Calculated properties

Pd6SnBi2 intermetallic (space group Cm), Al_Sn, 1 out of 4 | BEEF-vdW | near-Fermi-level density of states (DOS, window half-width ≈ 0.4 eV) 0.400 states/eV per atom